- VLi₃O₄ in P4̄3m, cubic, temperature: 300: Boltzmann equation in PET-OMat, on a structure that the potential relaxed and DFT didn't mean lattice thermal conductivity at 300 K by the Boltzmann equation in a learned potential 15.22 W/(m K), lattice thermal conductivity in its best direction at 300 K by the Boltzmann equation in a learned potential 15.22 W/(m K), lattice thermal conductivity in its worst direction at 300 K by the Boltzmann equation in a learned potential 15.22 W/(m K), ratio of the best direction's lattice thermal conductivity to the worst's at 300 K by the Boltzmann equation in a learned potential 1.00, mean lattice thermal conductivity with one isotope of each element at 300 K by the Boltzmann equation in a learned potential 15.38 W/(m K), mean width of the phonons, as a share of their frequency, at 300 K by the Boltzmann equation in a learned potential 1.5 %
- Ca6HgSI6Cl6 in R-3, temperature: 300: Boltzmann equation in PET-MAD, on a structure that the potential relaxed and DFT didn't mean lattice thermal conductivity at 300 K by the Boltzmann equation in a learned potential 0.54 W/(m K), lattice thermal conductivity in its best direction at 300 K by the Boltzmann equation in a learned potential 0.59 W/(m K), lattice thermal conductivity in its worst direction at 300 K by the Boltzmann equation in a learned potential 0.52 W/(m K), ratio of the best direction's lattice thermal conductivity to the worst's at 300 K by the Boltzmann equation in a learned potential 1.14, mean lattice thermal conductivity with one isotope of each element at 300 K by the Boltzmann equation in a learned potential 0.54 W/(m K), mean width of the phonons, as a share of their frequency, at 300 K by the Boltzmann equation in a learned potential 5.5 %